First-principles data

crystal, space group, theory, mean distance from Rb to its 8 nearest neighbours [Å]
AgCl3Rb, C2/c, r2SCAN, 3.380
rubidium hexaiodostannate, P2_1/c, r2SCAN, 3.877